Simulation summary

The C_i defect in β-Si3N4 (charge +1, C1 symmetry, local vibrational mode: the highest of 2, mainly a stretch of N-C) was studied in r2SCAN meta-GGA, where its Δω_harm (¹²C→¹³C at defect C) equals -31.6 cm-1 and its isotopic shift in harmonic frequency on replacing ¹⁴N with ¹⁵N at a site 1.36 Å from the defect's C equals -16.8 cm-1.
The V_Si–H_i complex in 4H-SiC (4H polytype, charge -3, Cs symmetry, local vibrational mode: the 3rd highest of 3 found about its light atoms, a bend or wag of H across its bond to C) was studied in r2SCAN meta-GGA (remark: further local modes may be missing), where its ¹²C→¹³C isotope shift of the harmonic frequency for one C atom 1.10 Å from the defect's H equals -8.1 cm-1.
Within r2SCAN meta-GGA, Ge on Si's site next to interstitial N in diamond cubic Si (Fd-3m) (charge +1, Cs symmetry, local vibrational mode: the highest of 2, mainly a stretch of Si-N) is found to have an isotopic shift in harmonic frequency on replacing the defect's ¹⁴N with ¹⁵N of -21.0 cm-1 and a ²⁸Si→³⁰Si isotope shift of the harmonic frequency for one Si atom 1.70 Å from the defect's N of -8.0 cm-1.
Within r2SCAN meta-GGA, B on Si's site next to P on Si's site in alpha-quartz SiO2 (P3221) (charge 0, C1 symmetry, local vibrational mode: the 2nd highest of 6) (remark: its lab check passed, but had no case like this) is found to have a harmonic vibrational frequency shift on substituting ¹⁰B for the defect's ¹¹B of 32.2 cm-1.
Within r2SCAN meta-GGA, the B_Hf defect in baddeleyite-type HfO2 (charge -1, C1 symmetry, local vibrational mode: the 3rd highest of 3, mostly of atoms other than the defect's B) (remark: its lab check passed, but had no case like this) is found to have a harmonic vibrational frequency shift on substituting ¹⁰B for the defect's ¹¹B of 1.4 cm-1.
Within r2SCAN meta-GGA, the Hf_Al–N_O complex in sapphire (Al2O3) (charge 0, C1 symmetry, local vibrational mode: the only one) (remark: its lab check passed, but had no case like this; the structure may be metastable in r2SCAN; may lie within the host's longitudinal optical band) is found to have an isotopic shift in harmonic frequency on replacing the defect's ¹⁴N with ¹⁵N of -18.9 cm-1.
The N_O–H_i complex in ZnO (charge 0, Cs symmetry, local vibrational mode: the 2nd highest of 3, a bend or wag of H across its bond to N) was studied in r2SCAN meta-GGA, where its H→D isotope shift of the defect's harmonic vibrational frequency equals -207.1 cm-1, its ν(H)/ν(D) (harmonic, H → D at the defect) equals 1.341 and its isotopic shift in harmonic frequency on replacing the defect's ¹⁴N with ¹⁵N equals -0.8 cm-1.
The La_Zr–H_i complex in baddeleyite (ZrO2) (charge 0, C1 symmetry, local vibrational mode: the highest of 2, mainly a stretch of O-H) was studied in r2SCAN meta-GGA (remark: the structure may be metastable in r2SCAN; rough, as the stretch pulls hard on its neighbours), where its H→D isotope shift of the defect's harmonic vibrational frequency equals -924.4 cm-1, its ν(H)/ν(D) (harmonic, H → D at the defect) equals 1.375 and its harmonic isotopic shift on replacing ¹⁶O with ¹⁸O at a site 0.98 Å from the defect's H equals -10.7 cm-1.
Within r2SCAN meta-GGA, the H_i–O_i complex in Ge (at the measured lattice, charge +1, C2 symmetry, local vibrational mode: the 3rd highest of 5) is found to have a H→D isotope shift of the defect's harmonic vibrational frequency of -29.4 cm-1, a ν(H)/ν(D) (harmonic, H → D at the defect) of 1.048 and a harmonic wavenumber shift Δν on substituting ¹⁸O for ¹⁶O at the defect's oxygen site of -32.2 cm-1.
Within r2SCAN meta-GGA, the B_Ga–H_i complex in GaN (charge +1, Cs symmetry, local vibrational mode: the 10th highest of 13, mostly of atoms other than the defect's H and B, in a phonon gap) (remark: its lab check passed, but had no case like this) is found to have an isotopic shift in harmonic frequency on replacing ¹⁴N with ¹⁵N at a site 1.52 Å from the defect's B of -7.5 cm-1.
Within r2SCAN meta-GGA, the Sc_Hf–H_i complex in HfZrO4 (Pc, #7) (polar orthorhombic phase, Hf and Zr in alternate (001) planes, charge -2, C1 symmetry, local vibrational mode: the 2nd highest of 3) is found to have a H→D isotope shift of the defect's harmonic vibrational frequency of -371.0 cm-1 and a ν(H)/ν(D) (harmonic, H → D at the defect) of 1.387.
The Si_Ga–O_i complex in InGaZnO4 (P2/m, #10) (Ga and Zn ordered in rows, charge +1, C1 but nearly Cs symmetry, local vibrational mode: the 2nd highest of 4, mainly a stretch of O-Si) was studied in r2SCAN meta-GGA (remark: its lab check passed, but had no case like this), where its ²⁸Si→³⁰Si isotope shift of the harmonic frequency for the defect's Si atom equals -10.5 cm-1 and its harmonic isotopic shift on replacing ¹⁶O with ¹⁸O at a site 1.69 Å from the defect's Si equals -12.7 cm-1.